Calculated properties

r²SCAN+rVV10 gives the reaction Si-O + CH3OH → Si-OCH3 + H-O of one molecule with one Si-O bond in a-HfSiO4 (at one 1.6 Å bond of the attacked SiO4 unit, selected for low transition-state energy, the leaving O bridging 1 Si and 1 Hf at an angle of 151°) (remark: a learned potential made the glass; other bonds change too; the attacked bond doesn't fully break) a zero-point contribution to the energy of reaction (referenced to the isolated molecule and pristine glass) of 0.09 eV.
r²SCAN+rVV10 predicts that the etch step *NiBr + *Br → NiBr2(g) (the Ni is an adatom, and takes Br from the terrace) on Ni(111) with a terrace Br density of 1.2 per nm² (lateral cell area of 0.83 nm²) (remark: the open-shell product is less sure) has a ZPE correction to the reaction energy toward the non-interacting products of -0.02 eV.